Computed values

PW91 gives a (110)-oriented surface of Cu (copper) (film thickness 10.1 Å) a near-Fermi-level density of states (DOS, window half-width ≈ 0.2 eV) of 0.309 states/eV per atom. PBE gives Al2Ti (111) in Fm-3m (film thickness 17.8 Å) a near-Fermi-level density of states (DOS, window half-width ≈ 0.2 eV) of 0.861 states/eV per atom. PBEsol predicts that a (100)-oriented surface of WGe2 (tungsten digermanide) in I4/mmm (film thickness 8.3 Å) has a near-Fermi-level density of states (DOS, window half-width ≈ 0.2 eV) of 0.515 states/eV per atom. PBEsol predicts that a (10-10)-oriented surface of ZrN (zirconium mononitride) in P63/mmc (film thickness 11.0 Å) has a near-Fermi-level density of states (DOS, window half-width ≈ 0.2 eV) of 0.410 states/eV per atom. vdW-DF2 gives PdNi in R-3m a near-Fermi-level density of states (DOS, window half-width ≈ 0.2 eV) of 1.478 states/eV per atom, a ⟨v_F⟩ of 2.953 10⁵ m/s, a spin polarization near E_F of -79.01 % and a highest spin moment of any atom of 0.780 Bohr magnetons. PW91 gives Mn2NiSi (100) in I-4m2 (film thickness 5.4 Å) a near-Fermi-level density of states (DOS, window half-width ≈ 0.2 eV) of 1.123 states/eV per atom, a spin polarization near E_F of -2.20 % and a highest spin moment of any atom of 3.528 Bohr magnetons. r²SCAN gives WRuN (100) in P4/nmm (film thickness 5.6 Å) a near-Fermi-level density of states (DOS, window half-width ≈ 0.2 eV) of 0.872 states/eV per atom. PBEsol gives ordered Zr0.5Ti0.5Si in Pmn21 a near-Fermi-level density of states (DOS, window half-width ≈ 0.2 eV) of 0.289 states/eV per atom. PBE predicts that VCoSi (010) in Pnma (film thickness 5.3 Å) has a near-Fermi-level density of states (DOS, window half-width ≈ 0.2 eV) of 1.494 states/eV per atom. WC predicts that zinc-blende FeN in F-43m has a near-Fermi-level density of states (DOS, window half-width ≈ 0.2 eV) of 0.665 states/eV per atom and a ⟨v_F⟩ of 3.599 10⁵ m/s. vdW-DF-C09 predicts that a (001)-oriented film of Ni2Cu3 (≈12-Å-thick layer, film plane {110} in the underlying cubic frame, outermost Cu exchanged for Rh) has a near-Fermi-level density of states (DOS, window half-width ≈ 0.2 eV) of 1.255 states/eV per atom, a spin polarization near E_F of -22.23 % and a highest spin moment of any atom of 0.514 Bohr magnetons. PBE gives the (10-10) surface of NbTa2O6 in P-3m1 (12.6 Å film) a near-Fermi-level density of states (DOS, window half-width ≈ 0.2 eV) of 0.293 states/eV per atom. WC predicts that cubic lanthanum dihydride has a near-Fermi-level density of states (DOS, window half-width ≈ 0.2 eV) of 0.307 states/eV per atom and a ⟨v_F⟩ of 5.257 10⁵ m/s. LDA gives the (001) surface of TiB in Pnma (11.3 Å film) a near-Fermi-level density of states (DOS, window half-width ≈ 0.2 eV) of 0.709 states/eV per atom. PBE gives TiNiCu (110) in I4mm (film thickness 4.4 Å) a near-Fermi-level density of states (DOS, window half-width ≈ 0.2 eV) of 0.907 states/eV per atom. LDA gives ordered Hf0.5Ti0.5N (110) in P4/mmm (film thickness 4.4 Å) a near-Fermi-level density of states (DOS, window half-width ≈ 0.2 eV) of 0.529 states/eV per atom. LDA predicts that a (001)-oriented surface of CaC2 (calcium acetylide) in Cmcm (film thickness 7.1 Å) has a near-Fermi-level density of states (DOS, window half-width ≈ 0.2 eV) of 0.276 states/eV per atom. LDA gives a two-dimensional (2D) nanosheet of NiPS3 (nickel thiophosphate) in C2/m (2-layer-thick film) (remark: not the ground state) a near-Fermi-level density of states (DOS, window half-width ≈ 0.2 eV) of 0.645 states/eV per atom and a highest spin moment of any atom of 0.000 Bohr magnetons. PBE gives CdIn2 (001) in C2/m (film thickness 7.6 Å) (remark: doubtful) a near-Fermi-level density of states (DOS, window half-width ≈ 0.2 eV) of 0.640 states/eV per atom. PBEsol predicts that a (001)-oriented film of HfTa2C3 (≈10-Å-thick layer, film plane {110} in the underlying cubic frame, outermost Ta exchanged for Nb) has a near-Fermi-level density of states (DOS, window half-width ≈ 0.2 eV) of 0.354 states/eV per atom. PBEsol predicts that a (100)-oriented surface of Pd4S (tetrapalladium sulfide) in P-421c (film thickness 5.1 Å) has a near-Fermi-level density of states (DOS, window half-width ≈ 0.2 eV) of 1.025 states/eV per atom. r²SCAN predicts that Ir3Rh (010) in C2/m (film thickness 8.1 Å) has a near-Fermi-level density of states (DOS, window half-width ≈ 0.2 eV) of 1.225 states/eV per atom. LDA predicts that the (0001) surface of 4H-Ag in P63/mmc (16.4 Å film) has a near-Fermi-level density of states (DOS, window half-width ≈ 0.2 eV) of 0.291 states/eV per atom. PBEsol predicts that the (110) surface of Fe2CoNi in P4/mmm (6.8 Å film) has a near-Fermi-level density of states (DOS, window half-width ≈ 0.2 eV) of 1.242 states/eV per atom, a spin polarization near E_F of -28.77 % and a highest spin moment of any atom of 2.736 Bohr magnetons. PBEsol gives IrSn4 (001) in Ccce (film thickness 12.6 Å) a near-Fermi-level density of states (DOS, window half-width ≈ 0.2 eV) of 0.591 states/eV per atom. PBEsol predicts that CoAg (11-20) in P-6m2 (film thickness 5.3 Å) has a near-Fermi-level density of states (DOS, window half-width ≈ 0.2 eV) of 1.030 states/eV per atom, a spin polarization near E_F of -66.68 % and a highest spin moment of any atom of 1.756 Bohr magnetons. LDA gives AuPdZn2 (110) in Fm-3m (film thickness 4.4 Å) (remark: doubtful) a near-Fermi-level density of states (DOS, window half-width ≈ 0.2 eV) of 0.292 states/eV per atom. r²SCAN predicts that NbPt2 (110) in Immm (film thickness 9.1 Å) has a near-Fermi-level density of states (DOS, window half-width ≈ 0.2 eV) of 0.563 states/eV per atom. LDA gives AgCuSn (100) in I4/mmm (film thickness 6.2 Å) (remark: doubtful: the cells may differ in a second way, such as a distortion that only some of them made, so their differences needn't come from the stated change) a near-Fermi-level density of states (DOS, window half-width ≈ 0.2 eV) of 0.395 states/eV per atom. PBEsol predicts that NbAl12 (001) in Im-3 (film thickness 3.8 Å) has a near-Fermi-level density of states (DOS, window half-width ≈ 0.2 eV) of 0.715 states/eV per atom. optB88-vdW predicts that HfPtSi2 (010) in Pmc21 (film thickness 6.8 Å) has a near-Fermi-level density of states (DOS, window half-width ≈ 0.2 eV) of 0.711 states/eV per atom. rev-vdW-DF2 gives PdSn in Pnma a near-Fermi-level density of states (DOS, window half-width ≈ 0.2 eV) of 0.257 states/eV per atom.